AlCl3 adsorbate on Mo(110) by RPBE//rev-vdW-DF2 (remark: the same calculation in rev-vdW-DF2 missed its lab check on binding energies; some starts fell apart, so it may be short-lived) -> adsorption Gibbs free energy ΔG_ads(T, p) at T = 200 °C and p = 10 Pa, harmonic approximation -0.07 eV, adsorption Gibbs free energy ΔG_ads(T, p) at T = 300 °C and p = 10 Pa, harmonic approximation 0.17 eV, adsorption Gibbs free energy ΔG_ads(T, p) at T = 400 °C and p = 10 Pa, harmonic approximation 0.41 eV
non-crystalline In–Ga–Zn oxide with [In]:[Ga]:[Zn] = 1:2:1, O atom (bonded to 2 Ga and 2 Zn; 3.35 Å from the defect) at an O vacancy holding one H (charge -1; as H on metal; the missing O was bonded to 3 Ga; nearest metals In at 1.6 Å, Zn at 1.7 Å, In at 2.6 Å, Ga at 2.7 Å and Zn at 3.9 Å) by r²SCAN (remark: not checked against measurements; a learned potential made the glass; metals trap two of the electrons, and in HSE06 such forms are almost never as stable as charge +1; without the cell's charged background, about 0.2 eV higher per unit of positive charge; with the core hole its sign may differ) -> O 1s binding energy shift without final-state effects, relative to the O average in the defect-free film 0.40 eV, change in the atom's initial-state O 1s binding energy on introducing the defect -0.18 eV
polar orthorhombic (Pca21) Hf0.5Zr0.5O2 with Cr on 18.8% of the cation sites and compensating vacancies on 4.69% of the O sites, σ = 0, Hf13Zr13Cr6O61 SQS (one configuration), monodomain, direction 1 = longest axis, direction 3 = +P defined from the fluorite structure by HSE (remark: not checked against measurements; uncertain, as one strain is very soft) -> piezoelectric charge constant d33 -7.8 pm/V, piezoelectric charge constant d31 -5.9 pm/V, piezoelectric charge constant d32 -0.9 pm/V, piezoelectric charge constant d15 -5.8 pm/V, piezoelectric charge constant d24 3.1 pm/V
non-crystalline In–Ga–Zn oxide with [In]:[Ga]:[Zn] = 5:1:6, O atom (bonded to 3 In; 3.16 Å from the defect) at an O vacancy (charge 0; the missing O was bonded to 2 In and 2 Zn; nearest metals In at 1.4 Å, Zn at 2.2 Å, Zn at 2.6 Å, Zn at 2.6 Å and In at 2.7 Å) by r²SCAN (remark: such values missed their lab check; a learned potential made the glass) -> ¹⁷O QCC (C_Q) 4.75 MHz, asymmetry parameter η of the electric field gradient tensor 0.34
the gas-phase dissociative electron attachment e⁻ + ZnCl(NH2) → Zn(NH2) + Cl⁻ by CCSD(T)//ωB97X-D3(BJ) (remark: not checked against measurements) -> thermodynamic energy threshold E_thr at 0 K 1.16 eV
reaction Ni(CH2CHCH2)Cp(g) + 1/3 Si3H8(g) → NiSi(s) + 8/5 CpH(g) + 23/15 H2(g) by RPBE//rev-vdW-DF2 (remark: this method missed its lab check, putting depositions too far uphill) -> reaction energy without zero-point or thermal corrections -1.23 eV, reaction free energy ΔG(T = 200 °C, pi = 1 bar for each gas) -2.29 eV, reaction free energy ΔG(T = 300 °C, pi = 1 bar for each gas) -2.49 eV, reaction free energy ΔG(T = 400 °C, pi = 1 bar for each gas) -2.68 eV
α-quartz SiO2 in P3_221, Os at the Si position, net magnetization 3 μB (q = -1), 2 μB (q = -2), metastable geometry for q = -1 by DD-r2SCAN -> ε(1-/2-) − Ev 9.37 eV, Ec − ε(1-/2-) 1.21 eV
parallel bilayer of ZrSe2 on GaSe in AbbA AbC stacking, anion positions in capital letters, lowest plane first, strained to remove the lattice mismatch by optB86b-vdW (remark: not checked against measurements; sensitive to the choice of valence shells) -> total energy with respect to AbbA BcA stacking 77.93 meV per unit cell, interlayer separation measured between the facing planes of atoms 3.694 Å
Si, F–O defect pair (F(i)–O(i)), charge state -1 by r²SCAN (remark: such values missed their lab check; one k-point can split like atoms by about 0.3 eV; the frozen core may make Si's shifts 10 to 20% too large) -> defect-induced change in the 2p binding energy of one silicon atom 1.3 Å from the center of the defect (initial-state model, relative to the perfect crystal) 0.10 eV, defect-induced change in the 2p binding energy of one silicon atom 1.9 Å from the center of the defect (initial-state model, relative to the perfect crystal) -0.17 eV, defect-induced change in the 2p binding energy of one silicon atom 2.7 Å from the center of the defect (initial-state model, relative to the perfect crystal) -0.34 eV, ΔEB(Si 2p) relative to the perfect crystal (initial state, mean of 2 atoms 2.9 Å from the defect centre) -0.66 eV, defect-induced change in the 2p binding energy of one silicon atom 3.3 Å from the center of the defect (initial-state model, relative to the perfect crystal) -0.77 eV, ΔEB(Si 2p) relative to the perfect crystal (initial state, mean of 2 atoms 3.5 Å from the defect centre) -0.47 eV
surface reaction SiCl2F* → SiClF* + Cl* on the Si-terminated IrSi(011) surface (axes b < a < c) by optB88-vdW//rev-vdW-DF2 (remark: not checked against measurements) -> ΔE_rxn (species adsorbed separately) -0.58 eV
ZrCp(NMe2)3 adsorbed on bare cubic TaN(100), distorted, molecularly adsorbed at 0.65 per nm² by r2SCAN+rVV10 (remark: the thin slab distorts; the surface is metastable, as it has a lower form) -> shortest N-Ta bond length between adsorbate and surface 2.30 Å, shortest Zr-N bond length between adsorbate and surface 2.11 Å, largest adsorption-induced change in Zr-N bond length 0.336 Å, largest adsorption-induced change in Zr-C bond length 0.128 Å, largest adsorption-induced change in C-N bond length 0.028 Å
the gas-phase dissociative electron attachment e⁻ + SiF2(SMe) → SiF(SMe) + F⁻ by ωB97M-V//ωB97X-D3(BJ) (remark: not checked against measurements) -> thermodynamic energy threshold E_thr at 0 K 1.13 eV
gas-phase reaction Ti(CH3)2Cp2 → Ti(CH2)Cp2 + CH4 by PBE0-D3(BJ) (remark: not checked against measurements) -> heat of reaction, ΔH, at 298 K 88.3 kJ mol⁻¹, molar reaction entropy at 298 K, 1 bar 135 J/(mol K)
amorphous InGaZnO4, Zn atom (bonded to 4 O; 3.47 Å from the defect) at an O vacancy (charge +2; the missing O was bonded to 1 In, 2 Ga and 1 Zn; nearest metals In at 2.3 Å, Zn at 2.3 Å, Ga at 2.4 Å, Ga at 2.7 Å and Ga at 2.9 Å) by r²SCAN (remark: such values missed their lab check; a learned potential made the glass; includes a lasting rearrangement of the glass) -> ⁶⁷Zn quadrupolar coupling constant C_Q 21.7 MHz, asymmetry parameter η of the electric field gradient tensor 0.28
gaseous InMe(OEt)⁺, singlet, cation of: ethoxo(methyl)indium by ωB97X-D3(BJ) -> E_ZPE 2.898 eV
adsorbed TiI4 on Al-terminated Al3Ti(110) by detailed balance with unit sticking on RPBE//rev-vdW-DF2 (remark: the same calculation in rev-vdW-DF2 missed its lab check on binding energies) -> log10 k_des (s⁻¹) at 200 °C 7.1, log10 k_des (s⁻¹) at 300 °C 8.9, log10 k_des (s⁻¹) at 400 °C 10.1
aqueous cleavage of the Si-O bond of Si(CH2SiH3)(OH)2-OSiH3 (a cluster model of a low-k film or a silane's monolayer) by H3PO4, 3 additional explicit water molecules, 1 M etchant, associative mechanism by PBE0-D3(BJ)/SMD//B3LYP-D4 (remark: this method missed its lab check) -> maximum Gibbs energy rise from the reactants or any minimum to a later transition state at 25 °C 78.4 kJ mol⁻¹, log10(k_Eyring/s⁻¹) per bond at 25 °C with 1 mol/L etchant -1.0
aqueous [Ti(C2O4)2(OH)2]²⁻, octahedral, singlet, ligand bound by 4 carboxyl O; ligand, in any protonation state: oxalate by B3LYP-D4/C-PCM with 12 explicit outer waters -> mean titanium–carboxyl oxygen bond length 2.068 Å, mean bond length ⟨Ti–OH⟩ 1.814 Å, number of solute–H···OH₂ hydrogen bonds to the outer waters 2, number of hydrogen bonds accepted from outer-sphere water molecules 9
amorphous SiCN:H with a hydrogen content of 39 at.% (simulation cell Si36N22C28H54), one Ar atom, lowest-energy interstitial site of one cell, centre 2.94 Å from the nearest pristine host atom, shortest contact with the host Ar···H 2.95 Å by r2SCAN on r2SCAN+rVV10 geometries (remark: not checked against measurements; the glass is a bond-switching model) -> solution energy E_sol (gas-phase reference, negative = bound) -0.08 eV
bixbyite In2O3, S at the O position by HSE -> closest sulfur–indium distance, charge state 0 2.35 Å, sulfur displacement from the lattice site in the 0 charge state 0.22 Å
BF2 adsorbate on Ir(111) by rev-vdW-DF2 -> minimum adsorbate–surface B–Ir distance 2.07 Å, fluorine–boron bond length in the adsorbate 1.34 Å
non-crystalline In–Ga–Zn oxide with [In]:[Ga]:[Zn] = 4:2:3, In atom (bonded to 6 O; 3.81 Å from the defect) at an O vacancy (charge 0; the missing O was bonded to 2 In and 2 Ga; nearest metals Ga at 1.5 Å, Ga at 1.9 Å, In at 2.4 Å, In at 2.5 Å and Zn at 3.5 Å) by HSE06 on r2SCAN geometries (remark: such values missed their lab check, which had only other elements; a learned potential made the glass; it may ionize in a larger cell) -> ¹¹⁵In NMR quadrupolar coupling parameter C_Q -257 MHz
reaction of AlH(CH3)2 with HCOOH to form Al(HCOO)(CH3)2 and H2 in the gas phase by ωB97X-D3(BJ) -> distance between the Al and H atoms of the reacting bond in the first reactant 1.59 Å, first-reactant Mayer bond order for the Al–H bond that undergoes reaction 0.94, Hirshfeld charge q_Al in reactant 1 0.55 e, reacting H-O bond distance in reactant 2 0.97 Å, Mayer bond order of the second reactant's reacting hydrogen–oxygen bond 0.95
the gas-phase ion-pair formation e⁻ + ZrH2F2 → ZrH2F⁺ + F⁻ + e⁻ by B2GP-PLYP-D3(BJ)//ωB97X-D3(BJ) (remark: not checked against measurements) -> thermodynamic energy threshold E_thr at 0 K 11.10 eV
rhombohedral Al2O3 in R-3c, γ-line for a rigid shift of 1/3[01-1-1] on the (01-12) plane, slip between atomic layers separated by 1.35 Å by r²SCAN -> magnitude of the slip displacement vector 5.130 Å
Pd(111) with adsorbed NH2 and no other surface species or termination layer, molecularly adsorbed at 0.95 per nm² by r2SCAN+rVV10 -> surface deformation energy 0.10 eV, molecular deformation energy on adsorption 0.03 eV, interaction energy between the distorted adsorbate and distorted surface -2.76 eV, non-local dispersion part of the adsorption energy -0.18 eV, ZPE change on adsorption 0.19 eV, maximum adsorbate vibrational wavenumber (harmonic approximation) 3527 cm⁻¹
gas-phase dissociative ionization e⁻ + Nb(NtBu)Br3 → NbBr3⁺ + NtBu + 2 e⁻ by PBE0-D3(BJ)//ωB97X-D3(BJ) (remark: not checked against measurements) -> thermodynamic energy threshold E_thr at 0 K 13.26 eV
cubic RuSi in Pm-3m, decohesion between adjacent (110) planes, interlayer spacing 2.06 Å at the cut, mixed Ru/Si termination on both faces by r²SCAN -> decohesion stress at 0.15 Å opening without atomic relaxation 20.2 GPa, decohesion stress at 0.3 Å opening without atomic relaxation 29.9 GPa, decohesion stress at 0.37 Å opening without atomic relaxation 31.0 GPa, decohesion stress at 0.45 Å opening without atomic relaxation 30.1 GPa, decohesion stress at 0.6 Å opening without atomic relaxation 26.2 GPa, decohesion stress at 0.8 Å opening without atomic relaxation 21.3 GPa
W (110), bare, reaction Hf(NMe2)4 → Hf(NMe2)3* + NMe2* (Hf(NMe2)4 = tetrakis(dimethylamido)hafnium) at a full inhibitor layer of 1,3-dimethylimidazol-2-ylidene (bound by IMe → C5H7N2* + ½ H2; 3.4 per nm²), lateral cell area 1.48 nm², under 10 Pa of gas by transition-state theory on optB88-vdW//r2SCAN+rVV10 (remark: not checked against measurements; with estimated vibrations) -> log10 of the surface reaction rate constant relative to the adsorbed state, k in s⁻¹, T = 250 °C -18.4
the first intermediate in the aqueous cleavage of the Si-N bond of SiH3-NHSiH3 (a cluster model of hydrogen-rich nitride or polysilazane) by F⁻, 3 further explicit waters, etchant at 1 mol/L, associative path; at this point: adduct by ωB97M-V/SMD//B3LYP-D4 -> Wiberg bond index of the Si–N bond to the leaving group 0.75, IAO charge on the central Si atom 0.96 e, IAO atomic charge on the departing N atom -1.16 e, Wiberg bond index of the newly formed Si–F bond 0.23
the gas-phase dissociative electron attachment e⁻ + SiH3(NC4H8) → SiH3⁻ + NC4H8, ligand: pyrrolidino by r2SCAN-D4//ωB97X-D3(BJ) (remark: not checked against measurements) -> thermodynamic energy threshold E_thr at 0 K 2.12 eV
non-crystalline In–Ga–Zn oxide with [In]:[Ga]:[Zn] = 5:1:3, O atom (bonded to 4 In; 2.92 Å from the defect) at an O vacancy holding one H (charge -1; as H on metal; the missing O was bonded to 2 In, 1 Ga and 1 Zn; nearest metals Ga at 2.0 Å, In at 2.2 Å, In at 2.2 Å, Zn at 2.3 Å and In at 3.4 Å) by HSE06 on r2SCAN geometries (remark: such values missed their lab check; a learned potential made the glass; it may ionize in a larger cell; metals trap two of the electrons, and in HSE06 such forms are almost never as stable as charge +1) -> ¹⁷O QCC (C_Q) -2.43 MHz